The reaction O-H* + ZrBr4 → O-ZrBr3* + HBr (first ligand exchange) on (101)-oriented alpha-cristobalite SiO2 with a silanol number of 4.9 OH/nm2 (all single silanols) (1.63 nm² surface cell) was studied in HSE06-D3(BJ)//r2SCAN+rVV10 (remark: not checked against measurements), where its reactant adsorption energy (negative if bound) equals -1.23 eV, its ΔE from infinitely separated reactants to infinitely separated products equals -0.60 eV, its final-state energy with the by-product desorbed, referenced to the isolated reactants (best site found) equals -0.72 eV, its ΔE (separated reactants → adsorbed products, before desorption) equals -0.93 eV and its desorption energy of the gaseous byproduct equals 0.33 eV.